First-principles data

crystal  space group  case  method  result
tetragonal Zn₂MgS₃  I4̄m2  at 3 GPa  vdW-DF3-opt1  calculated band gap 2.52 eV
tetragonal Nb₄TiTaSi₄  P4/m  +1% biaxial strain in the (001) plane  r2SCAN  lattice constant a 6.753 Å; lattice constant c 3.474 Å; density 7.472 g/cm³; mean distance to the nearest neighbour 2.538 Å; shortest distance from Si to its first shell of neighbours 2.429 Å; longest distance from Si to its first shell of neighbours 2.690 Å